{"compound": "ScAlN2", "space_group": "P-4m2", "method": "PBEsol", "E_form [eV per atom]": -1.51}